DFT results

PBEsol gives the band of the C-H stretch of CH bonded to two C and Ru (the higher in wavenumber of 2 such; one mode per cell) at the reacting site after the step Ru(chd)(CO)3 → Ru(chd)(CO)2* + CO (chd = 1,3-cyclohexadiene) on Q³ α-cristobalite SiO<sub>2</sub>(101) surface (4.9 SiOH nm⁻²) (1.6 nm² cell) (remark: such values missed their lab check in r2SCAN+rVV10; the product may have lower forms) a harm. freq. of 3107 cm^-1.